the dissociation step *Mo(CH2CHCH2)(CO)2 → *Mo(CH2CHCH2)(CO) + *CO on the (111) facet of Mo was studied in harmonic transition-state theory on rev-vdW-DF2 (remark: this method missed its lab check on barriers), where its log10 of the forward rate constant in s⁻¹ (200 °C) equals 12.0, its log10 of the forward rate constant in s⁻¹ (300 °C) equals 12.2 and its log10 of the forward rate constant in s⁻¹ (400 °C) equals 12.3.
Within harmonic transition-state theory on rev-vdW-DF2, the reaction Ir(EtCp)(chd)* + O* → Ir(chd)* + cyclo[C(CH2CH3)(O)CHCHCHCH]* on Ir(100) (chd: 1,3-cyclohexadiene) (remark: this method missed its lab check on barriers; an adsorbed state has a lower form, perhaps behind a barrier; DFT didn't follow the whole path) is found to have a log10 of the forward rate constant in s⁻¹ (200 °C, per site at unit coverages) of 9.1, a log10 of the forward rate constant in s⁻¹ (300 °C, per site at unit coverages) of 9.6 and a log10 of the forward rate constant in s⁻¹ (400 °C, per site at unit coverages) of 10.0.
Within harmonic transition-state theory on r²SCAN+rVV10//rev-vdW-DF2, the reaction CH3OH* → CH2OH* + H* on Ru(0001) precovered with 5.9 Cl per nm² (1.02 nm² cell) (remark: the same calculation in rev-vdW-DF2 missed its lab check on clean surfaces' barriers) is found to have a log10 of the forward rate constant in s⁻¹ (200 °C) of 3.9, a log10 of the forward rate constant in s⁻¹ (300 °C) of 5.4, a log10 of the forward rate constant in s⁻¹ (400 °C) of 6.4 and a log10 of the backward rate constant in s⁻¹ (300 °C, per site at unit coverages) of 7.3.
Within harmonic transition-state theory on RPBE//rev-vdW-DF2, CH3OH* → CH3* + OH* on PF3/Rh(111) (PF3 precoverage = 3.0 nm⁻²) (1.01 nm² surface supercell) is found to have a log10 of the forward rate constant in s⁻¹ (200 °C) of -6.5, a log10 of the forward rate constant in s⁻¹ (300 °C) of -3.1, a log10 of the forward rate constant in s⁻¹ (400 °C) of -0.6, a log10 of the backward rate constant in s⁻¹ (300 °C, per site at unit coverages) of -1.2 and a log10 of the reaction probability per collision from the gas (300 °C, if the layer doesn't block it) of -19.7.
Within harmonic transition-state theory on rev-vdW-DF2, the reaction Mo(N(CH3)2)2* → Mo(N(CH3)2)* + N(CH3)2* on Mo/Si-terminated tetragonal MoSi2(110) (remark: this method missed its lab check on barriers) is found to have a log10 of the forward rate constant in s⁻¹ (200 °C) of -3.7, a log10 of the forward rate constant in s⁻¹ (300 °C) of -0.8, a log10 of the forward rate constant in s⁻¹ (400 °C) of 1.2 and a log10 of the backward rate constant in s⁻¹ (300 °C, per site at unit coverages) of 5.4.